Calculated properties

Crystal  Space group  System  Method  Remark  Defect formation energy [eV]  experiment
monoclinic Cd3Hg3Se2STe3  #8  neutral antisite tellurium on the mercury sublattice (Te_Hg) (site 2 of 2), 36-atom cell, from the pure elements  r2SCAN  doubtful: it includes the strain energy of another functional's geometry  1.9  -
TiSnS2Te2  P3m1  neutral S vacancy (next to 3 Ti), 24-atom cell, from the pure elements  r2SCAN+D3(BJ)  -  3.5  -
trigonal Ga2AlN2P  #156  neutral oxygen interstitial (O_i), 36-atom cell, from the pure elements  PBEsol  -  -1.5  -
monoclinic K4NaCl5  #12  neutral potassium vacancy defect (Vac_K) (site 2 of 2), 30-atom cell, from the pure elements  PBEsol  -  5.2  -
rhombohedral Ti8C5  #166  neutral nitrogen interstitial (N_i), 26-atom cell, Ti-rich  PBEsol  -  -4.0  -
orthorhombic W2MoSi6  #69  neutral silicon vacancy defect (Vac_Si) (next to 1 Mo, 5 Si and 4 W), 27-atom cell, from the pure elements  r2SCAN  -  2.8  -
orthorhombic Hf3ZrO8  #38  neutral interstitial zirconium (Zr_i), 24-atom cell, from the pure elements  PBE  doubtful  4.1  -
pyrite-type osmium diselenide  -  neutral osmium vacancy defect (Vac_Os), 24-atom cell, Os-rich  rev-vdW-DF2  doubtful: it includes the strain energy of another functional's geometry  1.3  -
orthorhombic TiVO4  #65  neutral titanium vacancy defect (Va_Ti), 24-atom cell, from the pure elements  AM05  doubtful: it includes the strain energy of another functional's geometry  7.7  -
Ga2AlAs3  P3m1  neutral Ga-on-Al antisite, 24-atom cell, from the pure elements  PBE  -  0.3  -
trigonal Al3N2P  #156  neutral antisite phosphorus on the aluminum sublattice (P_Al) (next to 3 N), 24-atom cell, from the pure elements  PET-MAD-S 1.6 (machine-learned potential)  -  5.0  -
trigonal Hg2SeTe  #156  neutral antisite selenium on the mercury sublattice (Se_Hg) (next to 1 Se and 3 Te), 36-atom cell, from the pure elements  PET-OMAD-S (machine-learned potential)  -  1.3  -
WMoS2Se2  P3m1  neutral S vacancy (next to 3 Mo), 24-atom cell, from the pure elements  LDA  doubtful: it includes the strain energy of another functional's geometry  3.7  -
triclinic Li2NiW2O8  #2  neutral oxygen vacancy defect (Vac_O) (next to 2 Li, 1 Ni and 1 W), 26-atom cell, from the pure elements  PBE  -  4.6  -
CuAu-I ordered InGaAs2  P-4m2  neutral In-on-Ga antisite, 32-atom cell, from the pure elements  PBEsol  -  0.2  -
orthorhombic Fe2Ni  #71  neutral antisite iron on the nickel sublattice (Fe_Ni), 27-atom cell, Fe-rich  PBEsol  -  0.5  -
hexagonal TiMoS4  #187  neutral sulfur vacancy defect (Vac_S) (next to 3 Mo), 24-atom cell, from the pure elements  LDA  doubtful: it includes the strain energy of another functional's geometry  3.6  -
InGaAlAs3  P3m1  neutral Al-on-In antisite, 24-atom cell, from the pure elements  PBE  -  -0.6  -
trigonal In2Al4NAs5  #156  neutral antisite indium on the aluminum sublattice (In_Al) (site 2 of 4), 36-atom cell, from the pure elements  PBEsol  -  0.6  -
alpha-titanium  #194  neutral monovacancy (Vac_Ti), 36-atom cell, from the pure elements  MEAM (force field)  -  1.8  Ti (P63/mmc): vacancy formation energy 1.27 eV
orthorhombic CsCu2Br3  #63  neutral antisite copper on the bromine sublattice (Cu_Br) (4-fold site), 24-atom cell, from the pure elements  LDA  doubtful: it includes the strain energy of another functional's geometry  3.7  -
orthorhombic NbMoB4  #47  neutral niobium vacancy defect (Vac_Nb), 24-atom cell, from the pure elements  PET-OMat-S (machine-learned potential)  -  1.6  -
Ga4SeS3  P3m1  neutral Ga vacancy (site 3 of 4), 32-atom cell, from the pure elements  PBE+D3(BJ)  -  3.5  -
tetragonal NaMnP  #129  neutral lithium interstitial (Li_i), 24-atom cell, from the pure elements  PET-OMat-S (machine-learned potential)  -  1.0  -